r²SCAN run on NpCoGe (P-1) finished: worst-axis ρ_0λ = 37.5 ×10⁻¹⁶ Ω m², degree of spin polarization of the current = -31 %
HSE run on PbCuCoF6 (C2/c) finished: calculated minimum direct band gap = 3.39 eV, calculated band gap including spin-orbit coupling = 3.38 eV
r²SCAN run on PdCu3Al4 (P4/mmm) finished: volume-specific absorption cross-section σ_abs/V of a small sphere in H₂O (400–700 nm) = 11 μm²/μm³, volume-specific absorption cross-section σ_abs/V of a small sphere in H₂O (700–1350 nm) = 3.5 μm²/μm³
HSE run on Ba3LaBiS6 (R-3c) finished: calculated minimum direct band gap = 2.80 eV, calculated band gap including spin-orbit coupling = 2.56 eV, calculated direct band gap with SOC = 2.56 eV
r²SCAN run on Cu8ZnIn2 (Immm) finished: Bader partial charge averaged over Cu sites = -0.12 e, Bader partial charge averaged over Zn sites = 0.22 e, Bader partial charge averaged over In sites = 0.36 e
r²SCAN run on Cr2AlC (chromium aluminum carbide) (R-3m) finished: L* = 77, colour parameter a* = 6, yellowness (b*) = 8, chroma (C*_ab) = 10
r²SCAN run on FeNi6Cu (P4/mmm) finished: Bader partial charge averaged over Fe sites = 0.53 e, Bader partial charge averaged over Ni sites = -0.09 e, Bader partial charge averaged over Cu sites = 0.03 e
r²SCAN+rVV10 run on CrTa2Se2S4 (R3m) finished: DOS(E_F) = 0.39 per eV per atom
HSE run on FrH2I (Pmmn) finished: calculated minimum direct band gap = 5.39 eV, calculated band gap including spin-orbit coupling = 5.03 eV, calculated direct band gap with SOC = 5.06 eV
r²SCAN run on Ti2PdAu6 (C2/m) finished: atomic volume = 16.8 Å3/atom
r²SCAN run on Ca3Zn3Ga (C2/m) finished: second-order elastic constant C46 = 2.1 GPa
r²SCAN run on CaCuP2 (Fmm2) finished: volume-specific absorption cross-section σ_abs/V of a small sphere in H₂O (400–700 nm) = 14 μm²/μm³, volume-specific absorption cross-section σ_abs/V of a small sphere in H₂O (700–1350 nm) = 8.8 μm²/μm³
r²SCAN run on NbNi4Zn (F-43m) finished: DOS(E_F) = 0.72 per eV per atom
r²SCAN+rVV10 run on Cu2MgSbSe4 (I-42m) finished: Drude plasma energy ħΩ_p = 1.81 eV, root mean square (RMS) electron velocity on the Fermi surface = 2.60 ×10⁵ m/s, resistivity–mean free path product (ρλ) = 40.8 ×10⁻¹⁶ Ω m², minimum plasma frequency = 1.24 eV, ħω_p (max) = 2.04 eV, resistivity × MFP along the best axis = 33.2 ×10⁻¹⁶ Ω m²
r²SCAN run on ZnGa4Al5 (Pmmm) finished: interband contribution to ε_2 at 3 eV = 5.2, interband contribution to ε_2 at 5 eV = 0.98
r²SCAN run on Y2NiIr (Amm2) finished: total DOS at the Fermi energy calculated with SOC = 0.61 per eV per atom, cohesive energy with SOC = 5.41 eV atom⁻¹
r²SCAN+rVV10 run on Na2CaPbCl8 (P2/m) finished: density-of-states mass of conduction electrons = 1.2 m_e, effective conduction band density of states (300 K) = 3.3e+19 cm^-3, E_CB2 − E_CB1 = 4.95 eV, effective mass of holes = 10 m_e, valence band DOS mass = 8.3 m_e, effective valence band density of states (300 K) = 6e+20 cm^-3
r²SCAN run on Ba3Pa2O5N2 (I4/mmm) finished: calculated minimum direct band gap = 2.44 eV, calculated band gap including spin-orbit coupling = 2.17 eV
r²SCAN run on Y5PdS4 (C2/m) finished: reflectivity for light of wavelength 450 nm = 32 %, reflectivity for light of wavelength 550 nm = 46 %, reflectivity for light of wavelength 633 nm = 56 %, reflectivity for light of wavelength 650 nm = 56 %
r²SCAN+rVV10 run on C21H30AuF6Sb (R3) finished: E_hull = 124 meV per atom, cohesive energy = 4.50 eV atom⁻¹, ρ = 2.35 g cm⁻³, ΔE_f with SOC = -0.363 eV atom⁻¹
r²SCAN run on MgAuAs (F-43m) finished: number of electrons in occupied 5d states per Au atom = 9.6, occupied Au 5d band center relative to the Fermi level = -5.92 eV, number of electrons in occupied 4s states per As atom = 1.8, occupied As 4s band center relative to the Fermi level = -11.70 eV, number of electrons in occupied 4p states per As atom = 4.3, occupied As 4p band center relative to the Fermi level = -3.97 eV
r²SCAN run on YScCF2 (P3m1) finished: atomic volume = 13.3 Å3/atom
r²SCAN run on ScPd9Ag2 (P4/mmm) finished: ⟨V_Bader⟩(Sc) = 9.7 Å^3, ⟨V_Bader⟩(Pd) = 16.3 Å^3, ⟨V_Bader⟩(Ag) = 15.0 Å^3
r²SCAN run on LaCoNi (P-6m2) finished: atomic volume = 19.4 Å3/atom
r²SCAN + spin-orbit coupling run on HgIn4I2Br2 (C2/m) finished: VB spin splitting = 0.00 meV, valence-band linear Rashba/Dresselhaus spin-splitting coefficient = 0.00 eV Å, CB spin splitting = 0.00 meV, conduction-band spin-splitting constant α = 0.00 eV Å
r²SCAN run on Mg3Ni2RhIn3 (P-62m) finished: ⟨V_Bader⟩(Mg) = 5.8 Å^3, ⟨V_Bader⟩(Ni) = 18.9 Å^3, ⟨V_Bader⟩(Rh) = 27.9 Å^3, ⟨V_Bader⟩(In) = 23.2 Å^3
r²SCAN run on CaIrO3 (calcium iridate) (R-3c) finished: total spin moment (SOC included) = 0.49 μB per formula unit
r²SCAN+rVV10 run on CrP2Se6 (R3) finished: shear modulus of elasticity = 12.6 GPa, E-modulus = 31.9 GPa, Poisson's ratio σ = 0.27, ρ = 4.47 g cm⁻³, bulk modulus = 19.6 GPa, A^U = 2.3
r²SCAN+U run on RbK4Pu3O12 (I4/m) finished: total spin moment (SOC included) = 4.68 μB per formula unit
r²SCAN run on UPdAs2 (P4/nmm) finished: DOS(E_F) = 0.43 per eV per atom
r²SCAN run on Ti2V2Ir (I4/mmm) finished: calculated band gap = 0.00 eV
r²SCAN run on PuPdGa (P63/mmc) finished: magnitude of the Ga quadrupole coupling constant = 51.8 MHz, highest ν_NQR(Ga) = 25.9 MHz